First-principles data

Within DFT (r2SCAN), CaBi₂HfO₆ (R3) is found to have a strongest IR peak position of 280 cm⁻¹, an intensity of the strongest infrared line of 1826 km/mol, a total IR intensity of 10178 km/mol and a maximum polar-mode LO frequency ω_LO of 660 cm⁻¹.
Within DFT (r2SCAN), Ba₂Nb₂TeO₁₀ (Pbca) is found to have a strongest IR peak position of 484 cm⁻¹, an intensity of the strongest infrared line of 1567 km/mol, a total IR intensity of 13930 km/mol and a maximum polar-mode LO frequency ω_LO of 886 cm⁻¹.